Calculated properties

MoP (space group P-6m2), free-standing 0.8 nm thick (0001) film, 5 atomic layers, both faces P-terminated, 300 K, current along [11-20]; PBEsol + non-self-consistent spin-orbit coupling on rescaled r2SCAN geometries (remark: not checked against measurements); ballistic conductance per width 8.10 G₀/nm; ballistic conductance per cross-sectional area 0.795 ×10¹⁵ S/m²; ratio to the bulk's ballistic conductance per area 1.27; ratio to the bulk's conductivity (at the same constant relaxation time) 0.520
gas-phase dissociative electron attachment e⁻ + GeH3(NEtMe) → GeH3⁻ + NEtMe; PBE0-D3(BJ)//ωB97X-D3(BJ) (remark: not checked against measurements); thermochemical threshold energy at 0 K 1.26 eV
amorphous In-Ga-Zn oxide (In:Ga:Zn = 1:3:2), O atom (of a hydroxyl; neighbours Ga at 1.99 Å (which has 5 O), Ga at 2.02 Å (4 O), In at 2.43 Å (5 O); H at 0.971 Å; 0.97 Å from the defect) at an O vacancy holding two H (charge +2; as one H on metal and a hydroxyl; the missing O was bonded to 2 In, 1 Ga and 1 Zn; nearest metals Ga at 1.7 Å, In at 2.2 Å, Zn at 2.6 Å, In at 2.7 Å and Ga at 3.7 Å); HSE06 ΔSCF on r2SCAN geometries (remark: a learned potential made the glass; without the cell's charged background, about 0.2 eV higher per unit of positive charge); core-level O 1s binding-energy shift (relative to its element's mean in the defect-free film) 2.38 eV
process FeO(g) + e⁻ → Fe⁺(g) + O(g) + 2e⁻; B2GP-PLYP-D3(BJ)//ωB97X-D3(BJ) (remark: not checked against measurements; the double hybrid and the other functionals disagree; a ground state's spin is unsure); thermochemical threshold energy at 0 K 11.16 eV
Mn-doped monoclinic HfO2 (P21/c) with Mn on 3.12% of cation sites and charge-compensating vacancies on 1.56% of O sites, stress-free, one quasi-random Hf31MnO63 cell; r2SCAN+rVV10 (remark: not checked against measurements); theoretical band gap (counting any defect levels) 2.27 eV
the gas-phase dissociative ionization e⁻ + LaCl3(NH3) → LaCl3 + NH3⁺ + 2 e⁻; CCSD(T)//ωB97X-D3(BJ) (remark: not checked against measurements); thermochemical threshold energy at 0 K 11.37 eV
underdense amorphous InGaZnO4 of density 5.24 g/cm³, O atom (bonded to 2 In, 1 Ga and 1 Zn at 1.93 to 2.39 Å), defect-free, quenched sample 1; HSE06 on r2SCAN geometries (remark: such values missed their lab check; a learned potential made the glass); quadrupole coupling C_Q of ¹⁷O 2.82 MHz
the reaction Rh(hfac)(CO)2(g) + 7/2 N2O(g) → Rh(s) + 5/2 CF2O(g) + 1/2 CO2(g) + 4 CO(g) + 7/2 N2(g) + HF(g), hfac: hexafluoroacetylacetonate; ωB97M-V with measured sublimation enthalpies (remark: this method missed its lab check); reaction enthalpy at 298 K -9.17 eV
α-cristobalite SiO2(101) with 4.9 single silanols per nm², band of the bend of OH bonded to Si (mixed with the rock of CH3 bonded to N; the higher in wavenumber of 2 such; one mode per cell) at the reacting site before the step O-Hf(C5H5)(NMe2)2* → O-HfH(C5H5)(NMe2)* + MeN=CH2 (earlier: HfCp(NMe2)3 binds at O-H and loses NMe2 as HNMe2), 1.6 nm² cell; rev-vdW-DF2 (remark: not checked against measurements); infrared intensity (per cell, field normal to the surface) 69 km/mol
Σ67 (337)[1-10] symmetric tilt grain boundary in diamond-cubic Ge; HSE06 (remark: from thin grains and few k-points, so it can be tenths of an eV off; a lower structure may exist; may depend on the cell's size); theoretical band gap 0.84 eV; highest occupied level relative to the bulk valence band maximum -0.30 eV; lowest empty level relative to the bulk conduction band minimum -0.17 eV
CH3NCH adsorbed on the W (110) facet; rev-vdW-DF2; net Bader charge on the adsorbate -1.07 e; work function change on adsorption (one adsorbate per 1.14 nm²) -0.68 eV; highest harmonic wavenumber of the adsorbate 3013 cm-1
amorphous mixed oxide of indium, gallium and zinc in the atomic proportions 2:3:1, O atom (neighbours Ga at 1.83 Å (which has 5 O), Ga at 1.93 Å (5 O), In at 2.15 Å (5 O); 1.93 Å from the defect) at an O vacancy holding one H (charge -1; as H on metal; the missing O was bonded to 1 In and 2 Ga; nearest metals Ga at 1.6 Å, Ga at 2.2 Å, In at 2.5 Å, Ga at 2.7 Å and Ga at 3.5 Å); HSE06 on r2SCAN geometries (remark: such values missed their lab check; a learned potential made the glass; it may ionize in a larger cell; metals trap two of the electrons, and in HSE06 such forms are almost never as stable as charge +1); quadrupole coupling C_Q of ¹⁷O 5.38 MHz; field-gradient asymmetry η 0.58